Calculated properties

* Cu4BiP10 [R3m, #160]: r²SCAN net moment 0.00 μB/atom
* BaSbF5 [Pbcm, #57]: r²SCAN+rVV10 net moment 0.00 μB/atom
* Sr4V4O11 [R-3m, #166]: r²SCAN (remark: the magnetic order is undecided) net moment 0.00 μB/atom
* Ru2MnAl [Fm-3m]: r²SCAN net moment 0.00 μB/atom
* Sc5SbSe4 [R-3m, #166]: r²SCAN net moment 0.00 μB/atom
* Hf4NbN5 [I4/m, #87]: r²SCAN net moment 0.00 μB/atom
* LiMg2InTe4 [I-42m, #121]: HSE06+D3 net moment 0.00 μB/atom
* NbNiAs [Pnma, #62]: r²SCAN net moment 0.00 μB/atom
* Ba5Sb3O [I4/mcm, #140]: r²SCAN+rVV10 net moment 0.00 μB/atom
* orthorhombic ZnSiN2 [Pna21]: r²SCAN net moment 0.00 μB/atom
* Ca6Bi3O [Cmc21, #36]: r²SCAN+rVV10 (remark: the magnetic order is undecided) net moment 0.06 μB/atom
* spinel NiRh2S4: r²SCAN net moment 0.00 μB/atom